Simulation summary

r2SCAN run on orthorhombic WCoPt (space group #44), +2% uniaxial strain along [010] finished: longest Pt bond length in the first coordination shell = 2.722 Å, average strain perpendicular to the loading direction = -0.773 %
r2SCAN run on MoPt (space group Pmma), -2.4% biaxial strain in the (010) plane finished: longest Pt bond length in the first coordination shell = 2.799 Å, out-of-plane strain ε⊥ for the (010) orientation = 1.941 %
r2SCAN run on MgPt5 (space group Cmmm), +0.75% uniaxial strain along [100] finished: longest Pt bond length in the first coordination shell = 2.893 Å